Calculated properties

DFT-r2SCAN gives tetragonal Mg2Cu2GeSi (P4/nmm) a density of 4.80 g/cm³, an energy above competing phases of 47 meV/atom, a cohesive energy of 3.47 eV/atom and a states at Fermi level of 0.28 per eV per atom. the Bethe-Salpeter equation (on r²SCAN's bands, from G0W0's gap) gives SnB4O7 (P21212) (gap: G0W0) a computed photon energy of the first bright exciton (counted from G0W0's gap) of 5.79 eV. DFT-r2SCAN predicts that cubic ordered Hf0.25Ti0.75N (Pm-3m) has a density of 7.76 g/cm³, an energy above competing phases of 37 meV/atom, a cohesive energy of 6.85 eV/atom and a states at Fermi level of 0.41 per eV per atom. HSE06, on the structure from r²SCAN predicts that otavite (CdCO3) (R-3c) has an electronic permittivity in HSE06 of 2.99. DFT-PBEsol predicts that PdH (Fm-3m) has an energy of formation of -0.16 eV/atom. r²SCAN+rVV10, for the best-conducting or the mean polarisation predicts that orthorhombic Lu2NiSn6 (Cmmm) has an energy of the lowest plasmon for the best-conducting or the mean polarisation of 14.55 eV. DFT-r2SCAN gives GaPN2 (Pc) an electronic permittivity by r2SCAN of 5.29. DFT-r2SCAN predicts that monoclinic NiCr2S4 (C2/m) has a mean electron mass of 0.92 m_e.